(101)-oriented alpha-cristobalite SiO<sub>2</sub> with 4.9 Q3 Si-OH surface sites per nm², band of the antisymmetric In-O stretch of OH bonded to In (one mode per cell) at the reacting site before the step In-O-H* + HfCl4 → In-O-HfCl3* + HCl (earlier: InMe3 binds at O-H and loses Me as CH4, then H2O replaces the grafted group's Me with OH, releasing CH4 (twice)), simulation cell of 1.6 nm² by rev-vdW-DF2 (remark: not checked against measurements) -> surface-normal component of the infrared intensity per cell 1.6 km/mol